First-principles data

Formula; Space group; Theory; Calculated bandgap energy [eV]
CuDyPb; P4222, No. 93; DFT-PBEsol; 0.0
Cd3Mg3S2Te4; P3m1, No. 156; r2SCANh; 1.4